Computed values

At the r²SCAN level, Rb$_{2}$CoH$_{5}$ (rubidium cobalt hydride) in Fmm2 shows a formation energy of 0.0 eV/atom.